First-principles data

Formula, Case, Theory, Remark, Result
hydroxylated m-ZrO2(-111) with 4.5 bridging OH/nm², "reaction O-H* + Zr(NMe2)4 → O-Zr(NMe2)3* + HNMe2 (Zr(NMe2)4 = tetrakis(dimethylamido)zirconium) at a full inhibitor layer of butanethiol (bound by BuSH + OH* → C4H9S* + H2O; 3.0 per nm²), simulation cell cross-section 1.33 nm²", rev-vdW-DF2//r2SCAN+rVV10, not checked against measurements; other bonds change too, reaction energy (from the separated reactants to the adsorbed products) -0.59 eV; reaction energy (from the separated reactants to the separated products) -1.12 eV
Si(110) surface with each topmost Si atom capped by one hydrogen atom, "reaction Si3H8 → SiH2(SiH3)* + SiH3* (opening one of the surface's Si-Si bonds), simulation cell cross-section 1.25 nm²", optB88-vdW//r2SCAN+rVV10, not checked against measurements, "reaction energy (from the separated reactants to the adsorbed products, with the surface annealed) 0.61 eV"
"clean, unfunctionalized surface of amorphous HfO2", "reaction Hf(MeCp)2Me(OMe) → Hf(MeCp)2(OMe)* + Me* (Hf(MeCp)2Me(OMe) = methoxo(methyl)bis(methylcyclopentadienyl)hafnium), simulation cell cross-section 1.19 nm²", optB88-vdW//r2SCAN+rVV10, not checked against measurements; one patch of a glass that a learned potential made, reaction energy (from the separated reactants to the adsorbed products) -2.75 eV
pristine W(110), "reaction [C4H9S]* + SiH2I2 → I* + [C4H9S]SiH2I at a full inhibitor layer of butanethiol (bound by BuSH → C4H9S* + ½ H2; 6.1 per nm²), simulation cell cross-section 1.48 nm²", r2SCAN+rVV10, not checked against measurements, reaction energy (from the separated reactants to the separated products) 0.51 eV